Crystal; Symmetry; Case; Method; Remark; Result
HZO; Pc; oxygen-site carbon next to hafnium-site scandium, polar orthorhombic phase, Hf and Zr in alternate (001) planes, charge +2, spin 1/2, on the O site with 1 Hf and 2 Zr at a mean 2.11 Å, about C1 symmetry, nucleus: O with 1 C at 1.41 Å, 2 Zr at 2.19 to 2.35 Å and 1 Hf at 2.25 Å, 1.41 Å from the atom with the most spin; r2SCAN on HSE06 geometries; -; "e²qQ/h for ¹⁷O -6.46 MHz; spin density integrated over the atom's Voronoi cell 0.063 electrons"
adsorbate-free Mo(100); -; recoil ejection of Mo from the surface, kick along the outward normal to the Mo atom, which has 9 Mo-Mo bonds to the surface and is outermost, 0.79 nm² cell at 0 K, one trajectory after a recoil of 6.766 eV; r2SCAN molecular dynamics; -; "m(Mo) within the atomic spheres at t = 167.36 fs 4.50 Bohr magnetons; m(Mo) within the atomic spheres at t = 209.36 fs 4.54 Bohr magnetons; m(Mo) within the atomic spheres at t = 269.36 fs 4.56 Bohr magnetons"
wurtzite gallium(III) nitride; P63mc; gallium-site calcium next to nitrogen-site fluorine, charge 0, spin 1/2, about C1 symmetry, nucleus: N with 4 Ga at 1.93 to 1.95 Å, 4.84 Å from the atom with the most spin; HSE06 hybrid DFT; this charge is never the stable one; p contribution to the site's PAW-sphere spin magnetisation 0.006 electrons
hafnium disulphide; P-3m1; 1T polytype, in tension along [10-10], other stresses relaxed; optB88-vdW; past the first instability in r2SCAN+rVV10; "true tensile stress σ at ε = 15% 14.6 GPa; true tensile stress σ at ε = 17.5% 15.8 GPa; true tensile stress σ at ε = 20% 16.4 GPa; true tensile stress σ at ε = 22.5% 16.7 GPa; true tensile stress σ at ε = 25% 16.6 GPa; true tensile stress σ at ε = 27.5% 16.3 GPa"
β-Si3N4(0001) (OH: 6.0 nm⁻², NH: 6.0 nm⁻²); -; band of the antisymmetric C-H stretch of CH3 bonded to Si (6 modes per cell) at the reacting site after the step O-H* + SiMe3(NMe2) → O-SiMe3* + HNMe2, 1.5 nm² cell; DFT (PBEsol); "such values missed their lab check in r2SCAN+rVV10; the product may have lower forms"; intensity-weighted mean harmonic frequency 3030 1/cm
amorphous GeSe2; -; one Xe atom, at one cell's lowest site, centred 3.58 Å from the nearest atom of the undisturbed glass, closest contact Xe to Se 3.75 Å; r2SCAN+rVV10; "not checked against measurements; a learned potential made the glass"; "binding energy of the dissolved species in the host (free gas as zero, negative if bound) -0.30 eV; ZPE correction to the solution energy 0.01 eV"
zinc-blende aluminum antimonide; -; aluminum-site lanthanum, neutral, La relaxed off the site, like an interstitial beside a vacancy; DFT (PBEsol); -; "lanthanum–antimony separation (3 closest Sb atoms neighbouring La or its initial position) 3.00 Å; La–Sb bond-stretching force constant k (3 closest Sb among the neighbours of La and of its original site) 5.7 eV/Å²; lanthanum–aluminum separation (3 closest Al atoms neighbouring La or its initial position) 3.39 Å; La–Al bond-stretching force constant k (3 closest Al among the neighbours of La and of its original site) 1.4 eV/Å²; La–Sb distance (4th nearest Sb among the neighbors of La and of its original site) 3.59 Å; La–Sb stretching force constant for the 4th nearest Sb among the neighbors of La and of its initial site 0.3 eV/Å²"
the reaction (Cp)* → cyclo[CCHCHCHCH]* + H* on Si-terminated NiSi2(111) precovered with 7.8 O per nm²; -; 1.15 nm² cell; harmonic transition-state theory on RPBE//rev-vdW-DF2; "the surface itself rearranges; the layer rearranges into a lower form than its reference; the layer has a lower arrangement that the search missed; counts from the reactant's rearranged layer; the search may have missed a lower arrangement of the layer; may include a further rebuilding of the surface; may be too fast, as any rise to the separated fragments isn't counted"; "log10 of the forward rate constant in s⁻¹ at 200 °C -2.0; log10 of the forward rate constant in s⁻¹ at 300 °C 0.7; log10 of the forward rate constant in s⁻¹ at 400 °C 2.6"
the reaction Ti(C6H6)2* → Ti(C6H6)* + C6H6* on Si-terminated C49-TiSi2(021) (axes a < c < b); -; -; harmonic transition-state theory on r2SCAN+rVV10//rev-vdW-DF2; "the same calculation in rev-vdW-DF2 missed its lab check on barriers; the path may rise further; only an estimate, as no saddle converged"; "log10 of the forward rate constant in s⁻¹ at 200 °C 11.1; log10 of the forward rate constant in s⁻¹ at 300 °C 11.3; log10 of the forward rate constant in s⁻¹ at 400 °C 11.5; 300 °C reverse rate constant per site at unit coverages, log10(k/s⁻¹) -8.4; log10 of the reactive sticking coefficient at 300 °C 0.0"
theta-aluminium oxide; -; aluminum-site gallium next to aluminum-site hafnium, charge 0, spin 1/2, on the Al site with 4 O at a mean 1.77 Å and the Al site with 6 O at a mean 1.93 Å, about C1 symmetry, nucleus: O with 2 Al at 1.77 to 1.83 Å and 1 Hf at 2.03 Å, 2.03 Å from the atom with the most spin; HSE06 hybrid DFT; this charge is never the stable one; p contribution to the site's PAW-sphere spin magnetisation 0.025 electrons
amorphous indium gallium zinc oxide with an atomic ratio of In:Ga:Zn = 1:4:1; -; "Ga atom (neighbours O at 1.77, 1.83, 1.85 and 2.10 Å; nearest metal Ga at 2.79 Å; 2.94 Å from the defect) at an O vacancy (charge +2; the missing O was bonded to 3 Ga; nearest metals Ga at 2.3 Å, Ga at 2.3 Å, Ga at 2.9 Å, Zn at 3.0 Å and Ga at 3.0 Å)"; r2SCAN meta-GGA; "not checked against measurements; a learned potential made the glass; includes a lasting rearrangement of the glass; without the cell's charged background, about 0.2 eV higher per unit of positive charge; with the core hole its sign may differ"; "initial-state contribution to the Ga 1s binding energy shift from the average over Ga atoms in the defect-free film 0.49 eV; initial-state Ga 1s core-level binding energy shift relative to the same atom in the defect-free structure 0.72 eV"
amorphous indium gallium zinc oxide with an atomic ratio of In:Ga:Zn = 3:1:1; -; "In atom (neighbours O at 2.06, 2.10, 2.14, 2.24 and 2.27 Å; nearest metal Zn at 3.22 Å; 2.65 Å from the defect) at interstitial H (charge +1; as a hydroxyl; nearest metals In at 2.5 Å, Ga at 2.6 Å, In at 2.7 Å, In at 2.7 Å and In at 2.7 Å)"; r2SCAN ΔSCF; "not checked against measurements; a learned potential made the glass; without the cell's charged background, about 0.2 eV higher per unit of positive charge"; In 3d chemical shift in binding energy, referenced to the average of all In sites in the defect-free film 0.47 eV
amorphous Ga-Zn oxide (Ga:Zn = 2:1); -; "O atom (bonded to 2 Ga and 1 Zn; 2.84 Å from the defect) at an O vacancy with two H 3.4 and 5.8 Å away (charge +2; as one H on metal and a hydroxyl; the missing O was bonded to 2 Ga and 1 Zn; the metals nearest to the vacant site are Ga at 1.7 Å, Ga at 2.0 Å, Zn at 2.2 Å, Ga at 3.3 Å and Zn at 3.4 Å)"; r2SCAN meta-GGA; "such values missed their lab check; a learned potential made the glass; includes a lasting rearrangement of the glass"; "C_Q(¹⁷O) 5.90 MHz; EFG asymmetry parameter η 0.50"
Cu2Al3; P-3m1; freestanding 0.86-nm-diameter nanowire oriented along the [0001] direction, 20 atoms per repeat, as Al12Cu8, 300 K, current along the wire; RPBE on rescaled r2SCAN geometries; "not checked against measurements; very sensitive to the Fermi level"; "ballistic electrical conductance for a chemical potential shift of -0.2 eV 4.01 G₀; ballistic electrical conductance for a chemical potential shift of -0.1 eV 4.38 G₀; ballistic electrical conductance for a chemical potential shift of +0.1 eV 2.55 G₀; ballistic electrical conductance for a chemical potential shift of +0.2 eV 3.79 G₀"
amorphous SiO2 with a surface OH density of 4.1 nm⁻²; -; "reaction O-H* + O-SiHMe(OEt)* → (O)2SiHMe* + EtOH (later ligand exchange; following O-H* + SiHMe(OEt)2 → O-SiHMe(OEt)* + EtOH; the grafted Si is bonded to one O of the surface), 1.45 nm² cell"; r2SCAN+rVV10; "one patch of a glass that a learned potential made; the reference surface relaxed to a lower form"; "energy of the slab's highest occupied state with respect to vacuum after reaction and desorption of any gaseous byproduct -8.15 eV; lowest unoccupied orbital energy of the slab on the vacuum scale after the step, once any gaseous product has left -1.78 eV; difference in surface-normal dipole per cell, reacted surface without any gaseous product minus the step's starting surface (positive towards the vacuum) -0.19 e Å"
gaseous TeH(OtBu); -; name: (tert-butoxo)hydridotellurium; ωB97M-V//ωB97X-D3(BJ); the ion is at best metastable; positive-ion energy change on relaxing from the neutral's geometry -0.33 eV
heavily titanium-doped GaN (P63mc, 6.25% of the gallium replaced, 2.7×10²¹ dopant atoms/cm³); -; periodic array of neutral dopants, at the undoped r2SCAN lattice, site symmetry m, no spin-orbit coupling; TASK on r2SCAN geometries; "not checked against measurements; another form is close in energy, and other methods may prefer it; one dopant per cell can't show mixed charge states; dopant states pin the Fermi level, so the carrier count is an estimate"; number of free electrons donated by each dopant atom 0.06
decomposition of adsorbed Si3H8 to adsorbed SiH3SiHSiH3 and adsorbed H on silicon-terminated NbSi2(10-12) with 13.7 preadsorbed silicon atoms per square nanometer; -; 1.53 nm² cell; optB88-vdW//rev-vdW-DF2; "not checked against measurements; the layer has a lower arrangement that the search missed"; ΔE_rxn (species adsorbed separately) -1.02 eV
wurtzite GaN with Be on 4.17% of the cation sites and Ge on 4.17% of the cation sites; -; stress-free, one quasi-random Ga44Be2Ge2N48 cell; r2SCAN+rVV10; not checked against measurements; electromechanical coupling coefficient k_t² 1.4 %
cubic yttrium(III) oxide; Ia-3; yttrium-site hafnium next to yttrium-site silicon, charge 0, on the Y site with 6 O at 2.25 to 2.33 Å, atom: Si with 3 O at 1.70 to 1.71 Å and 3 Y at 2.91 to 3.02 Å, part of the defect; r2SCAN ΔSCF; "such values missed their lab check; the frozen core may make Si's shifts 10 to 20% too large"; "Si 2p BE shift referenced to the silicon-on-yttrium defect with charge +1 -1.72 eV; initial-state component of the Si 2p XPS chemical shift, referenced to silicon substituting for yttrium in the +1 charge state -1.21 eV; final-state contribution to the Si 2p core-level shift relative to Si on the Y site in charge state +1 -0.51 eV"
amorphous Ga-Zn oxide (Ga:Zn = 5:1); -; O atom (bonded to 3 Ga at 1.85 to 1.95 Å), defect-free, quenched sample 5; LAK on r2SCAN geometries; "such values missed their lab check; a learned potential made the glass"; C_Q(¹⁷O) 6.31 MHz
amorphous In-Ga mixed oxide with a molar In-to-Ga ratio of 2:1; -; mean spectrum of 8 random O atoms, defect-free, quenched sample 7, 1 eV broadening, energy scale calibrated to ZnO's measured peak; r2SCAN with a full core hole; "not checked against measurements; a learned potential made the glass"; "cross section at the 1st of 2 maxima in the O K-edge NEXAFS spectrum 1.01 Mb; maximum cross-section σ_max of O K-edge absorption peak 2 of 2 0.72 Mb"
clean Si(100)-p(2×2) with buckled dimers; -; "N atom (in C8H24N4Ta; bonded to 2 C and Ta, and to Si of the surface) of reacted Ta(NMe2)5 (split into C6H18N3Ta (on Si) and 2 × C2H6N (on Si)), coverage 0.85 per nm²"; HSE06 ΔSCF on r2SCAN+rVV10 geometries; "not checked against measurements; other products may be lower"; nitrogen 1s core-level binding-energy shift relative to N bonded to 2 C and Ta in gaseous Ta[N(CH3)2]5, mean of 5 atoms of this kind 1.19 eV
cubic BAs; F-43m; Fe on B's site, in its lowest form at each charge; r2SCAN meta-GGA; not checked against measurements; "relaxation volume for q = -1, EF at the VBM 14.2 Å³; relaxation volume for q = -1, EF at the CBM 15.3 Å³; minimum dE_f/dε over defect orientations for biaxial tensile strain in the (001) plane, q = -1, EF at the VBM -204 meV/%; largest (most positive) strain derivative of the formation energy among defect orientations, (001) biaxial tension, charge state -1, Fermi level at the valence band maximum -166 meV/%; dE_f/dε for uniaxial stress ∥ [110] (ε > 0 in tension, q = -1, EF = E_VBM, min. over orientations) -100 meV/%; max. dE_f/dε over orientations (uniaxial stress ∥ [110], tensile ε > 0, q = -1, EF = E_VBM) -81 meV/%"
near-interface interstitial H atom in the pseudomorphic Al0.5Ga0.5N-on-GaN(0001) stack; -; 2.7 Å into the GaN from interface 1, the Ga face, (0001), of GaN against Al0.5Ga0.5N, bonded to 1 N at charge +1, bonded to 3 Ga at charge -1; HSE06 hybrid DFT; "one site in one model; one charge is only metastable; this method missed its lab check; includes rebonding"; "vertical charge transition level above the GaN VBM (charge 0 → +1) 0.04 eV; E_relax after vertical transition (0 → +1) 3.67 eV; ΔQ (+1/0) 7.0 amu^½ Å"
(-111) face of bare monoclinic ZrO2; -; ordered monolayer of the thiol C11H25NS (R-SH → RS* + H*, R = 11-aminoundecyl, H* on a surface anion), 2.25 molecules per nm², 1 per cell; rev-vdW-DF2; not checked against measurements; "monolayer formation energy per molecule from the uncoated substrate and the vapor (negative values favorable) -2.39 eV; reaction energy per unit area relative to the uncoated surface and gas-phase molecules (negative = favorable) -5.4 eV/nm²"
the reaction Ir(CH2CHCH2)3* → Ir(CH2CHCH2)2(CH2CHCH)* + H* on Ir(111) precovered with 5.0 O per nm²; -; 1.61 nm² cell; rev-vdW-DF2; "this method missed its lab check on clean surfaces' barriers; the barrier may be far too high, as the top wasn't joined to the reactant; the barrier may be too low, as DFT didn't follow the whole path; any barrier to entering the layer is left out; no saddle, as the path falls straight to the products"; top of the proposed energy profile, with the gas-phase reactant as the zero of energy -1.07 eV
amorphous indium gallium zinc oxide with an atomic ratio of In:Ga:Zn = 4:1:1; -; "O atom (bonded to 1 In and 2 Zn; to 2 In and 2 Zn without the defect; 3.46 Å from the defect) at an O vacancy (charge +2; the missing O was bonded to 4 In; nearest metals In at 2.0 Å, In at 2.3 Å, In at 2.5 Å, In at 2.6 Å and In at 3.1 Å)"; LAK on r2SCAN geometries; "such values missed their lab check; a learned potential made the glass; includes a lasting rearrangement of the glass"; C_Q(¹⁷O) 4.39 MHz
carbon; Fd-3m; substitutional magnesium impurity next to the carbon self-interstitial, charge -1, spin 1/2, about Cs symmetry, nucleus: C with 4 C at 1.38 to 1.55 Å, 1.38 Å from the atom with the most spin; r2SCAN on HSE06 geometries; -; spin density integrated over the atom's Voronoi cell -0.004 electrons
adsorbate-free Cu(110) surface; -; ordered monolayer of the phosphonic acid C4H11O3P (R-PO(OH)2 → RPO3H* + ½ H2, R = butyl), 3.72 molecules per nm², 1 per cell; r2SCAN+rVV10 on rev-vdW-DF2 geometries; "not checked against measurements; a thicker slab binds a little more weakly"; monolayer formation energy per molecule from the uncoated substrate and the vapor (negative values favorable) -2.61 eV
reaction Sc(MeCp)3(g) + 3 SiH2I2(g) → ScSi(s) + 3 cyclo[C(CH2)CHCHCHCH](g) + 2 SiHI3(g) + 7/2 H2(g); -; -; rev-vdW-DF2; this method missed its lab check, putting depositions too far uphill; "E_elec(products) − E_elec(reactants) 5.36 eV; ΔG_rxn (200 °C, each gas at 1 bar) 2.02 eV; ΔG_rxn (300 °C, each gas at 1 bar) 1.44 eV; ΔG_rxn (400 °C, each gas at 1 bar) 0.85 eV"
WSi2; I4/mmm; W vacancy; r2SCAN meta-GGA; "this method missed its lab check on diffusion in compounds; uses lower magnetic states in which it wasn't relaxed; may not be converged with the cell's size"; effective formation energy at 300 °C and exact stoichiometry 2.01 eV